Simulation summary

We ran PBEsol on the Cd_Zn defect in Sc4CoZnGa2 in R-3m, No. 166 (sublattice concentration 1/4) and found that its density of states within about 0.4 eV of the Fermi level is 0.572 states/eV per atom, its spin polarisation near the Fermi level is 3.94 %, its net spin moment of the cell is 2.364 μB and its largest spin moment on one atom is 0.952 μB.